Computed values

formula & space group & system & theory & calculated E$_g$ [eV] & experiment \\
\hline
SnPtS$_4$ & P2/m, monoclinic & - & r2SCAN+rVV10 & 0.83 & - \\
ordered GaSe$_{0.5}$S$_{0.5}$ & P6$_3$mc, hexagonal & two-dimensional structure, 3 monolayers & HSE06@PBE & 2.21 & - \\
MgCd3S2Se2 & Cm & (010) surface, 4.2 Å film & HSE06@PBE & 3.19 & - \\
MgZn$_4$SSe$_4$ & R3m, rhombohedral & (11$\bar{2}$0) surface plane, 4.0 Å thick layer & HSE06 & 3.52 & - \\
low quartz (SiO$_2$) & - & (0001) surface plane, 7.3 Å thick layer & PBEsol & 3.49 & bulk SiO2 (quartz, P3121): band gap 9.0 eV (approximate) \\
AuBr & P42/ncm & sheet, 2 layers & PBE+D3(BJ) & 1.61 & - \\
wurtzite MgTe & - & (10$\bar{1}$0) surface plane, 7.9 Å thick layer & LDA & 2.39 & bulk MgTe (β, wurtzite, P63mc): band gap 3.49 eV (direct) \\
Ga$_3$Al$_3$Sb$_5$P & Cm, monoclinic & - & r2SCAN & 0.60 & - \\